1. diamond cubic elemental silicon, Nb in an interstitial position (Nb_i), charge +2, spin 3/2, about Td symmetry, nucleus: Si with 4 Si at 2.35 to 2.44 Å and 1 Nb at 2.79 Å, 2.79 Å from the atom with the most spin, mean of 6 alike: DD-PBE0 on HSE06 geometries (remark: sensitive to the k-mesh; the isotropic part lacks core polarization) A_iso(²⁹Si) -1.02 MHz, silicon-29 dipolar hyperfine coupling constant (A∥ − A_iso)/2 -4.42 MHz